Calculated properties

C10H8N2 (P21/c) / rVV10 (remark: doubtful) / hole effective mass (harmonic mean over directions): 3.965 m0
tetragonal Ca1 O4 Sb2 (I4/mmm, #139) / DFT (PBEsol) / hole effective mass (harmonic mean over directions): 2.359 m0
Cd2HgS2Se (Imm2) / DFT (PBEsol) (remark: doubtful: the gap is so narrow that the bands may be inverted) / hole effective mass (harmonic mean over directions): 0.082 m0
rhombohedral silver cyanide (AgCN) (R3m, #160) / mTASK / hole effective mass (harmonic mean over directions): 1.870 m0
hexagonal caesium dichlorobromide (CsBrCl₂) (P6₃/mmc, #194), +3% (0001) biaxial strain / DFT (r2SCAN) (remark: doubtful) / hole effective mass (harmonic mean over directions): 2.304 m0
NaAgSe (Cmme) / DFT (PBEsol) / hole effective mass (harmonic mean over directions): 1.016 m0
Br (Cmce) / HSE06+D3 (remark: doubtful) / hole effective mass (harmonic mean over directions): 2.765 m0
SiGeO4 (P21/c) / DFT (r2SCAN) / hole effective mass (harmonic mean over directions): 1.283 m0